Simulation summary

InTaO4 in C2/m / AM05 / theoretical max. energy gap near EF: 3.558 eV / theoretical E_LUMO − E_HOMO: 3.558 eV